Calculated properties

Calculations on a PKA on the Te sublattice of Sb₂Te₃ (tetradymite structure, bonded to 3 Sb, 140-atom cell at 0 K, at r2SCAN+rVV10's lattice, kicked about 3° off [000-1], 121° from pointing at a bonded neighbour, on a line that passes 2.2 Å from the Sb atom 4.8 Å ahead, one trajectory after a recoil of 10.9 eV) with PBEsol on r2SCAN geometries (remark: not checked against measurements) yield a trajectory maximum of E_pot − E_pot(perfect crystal) of 7.86 eV.

With r2SCAN+rVV10, we obtain for an In atom (in C2H6In; bonded to 2 C, and to 2 O of the surface) of the adsorbed product of the step O-H* + InMe3 → O-InMe2* + CH4 on alpha-quartz SiO₂(0001) bearing 9.7 geminal silanol groups per square nanometer (coverage 0.70 per nm²) (remark: the product may have lower forms) an In–C bond length of 2.14 Å, a minimum In–O bond distance to the substrate of 2.12 Å, a longest adsorbate–surface In–O bond of 2.37 Å and a height above the topmost non-hydrogen atom of the adsorbate-free surface of 1.4 Å.

Calculations on a Ba–W defect pair (Ba_Hf–W_Hf) in m-HfO₂ (charge -1, spin 1/2, about C1 symmetry, nucleus: O with 1 W at 1.92 Å and 2 Hf at 2.09 to 2.19 Å, 1.92 Å from the atom with the most spin) with hybrid DFT (HSE06) yield an isotropic hyperfine interaction with the oxygen-17 nucleus of -3.38 MHz, an anisotropic ¹⁷O hyperfine coupling constant b (A∥ = a + 2b) of -9.49 MHz, a quadrupolar coupling constant χ of oxygen-17 of -2.15 MHz, an EFG asymmetry (Vxx − Vyy)/Vzz of 0.35, an atomic spin population (Voronoi partitioning) of 0.064 electrons and a p contribution to the site's PAW-sphere spin magnetisation of 0.028 electrons.

With BEEF-vdW on rev-vdW-DF2 geometries, we obtain for an ordered monolayer of the carboxylic acid C8H8O2 (R-COOH → RCOO* + ½ H2, R = benzyl) on bare Ta(110) surface (3.72 molecules per nm², 2 per cell) (remark: this kind of calculation missed its lab check; such changes were mostly too negative; a carboxylate has bent over, and binds through its carbon too) a ΔWF upon coating of -1.03 eV.

With PBEsol on r2SCAN+rVV10 geometries, we obtain for a ferroelectric o-phase (Pca21) Hf₀.₅Zr₀.₅O₂ (001) layer between two grounded Ti-terminated TiN (111) contacts (8 cation planes thick, ordered alloy, rock-salt TiN strained to fit the film, abrupt single-domain model, polarization counted from cubic fluorite, with W in place of all the outermost cations and 1 O added for each outermost cation at its top interface, polarized away from the top interface) (remark: not checked against measurements; the film became distorted at an interface) an E⊥ in the film (normal to the film plane, negative if opposing P) of -9.4 MV/cm.

With hybrid DFT (HSE06), we obtain for C on Si's site next to Ti on Si's site in β-Si3N4 (P63/m) (charge -1, spin 1/2, about Cs symmetry, nucleus: Si with 4 N at 1.67 to 1.75 Å, 3.01 Å from the atom with the most spin, mean of 2 alike) an atomic spin population (Voronoi partitioning) of 0.005 electrons, a PAW-sphere s spin population of the atom of 0.002 electrons and a p contribution to the site's PAW-sphere spin magnetisation of 0.003 electrons.

With r2SCAN+rVV10, we obtain for ferroelectric t-PbZr₀.₅Ti₀.₅O₃(001) (P4mm) between (001)-oriented gold plates with no voltage across them (16 cation planes thick, ending in (Zr,Ti)O2 below and PbO above, ordered alloy, fcc Au strained to fit the film, abrupt single-domain model, polarized away from the top interface, at the interface that the polarization points toward) (remark: not checked against measurements) an interplanar distance from the film's interfacial cation layer to the nearest electrode plane of 2.42 Å, an intralayer buckling of the electrode's 1st layer of 0.02 Å, a Bader charge per unit area of the electrode half nearer the interface of -2.29 e/nm², a mean Bader charge q_Bader of the film's outermost O of -1.24 e and a greatest out-of-plane protrusion of the film's O atoms past its interfacial cation layer of -0.36 Å.

With DLPNO-CCSD(T)/CBS//B3LYP-D4 plus ωB97M-V/SMD solvation, we obtain for aqueous-phase oxidation by H₂O₂ of the Si-H bond in silicon modeled as a Si(SiH₃)₂(OH)-H cluster (3 further explicit waters, etchant at 1 mol/L, multistep oxidation) (remark: this method missed its lab check) a Gibbs energy of the addition intermediate at 25 °C measured from the isolated reactants of 86.6 kJ/mol and a Gibbs free energy of TS2 (H–O formation, Si–H and O–O cleavage, H transfer) relative to the separated reactants at 25 °C of 124.8 kJ/mol.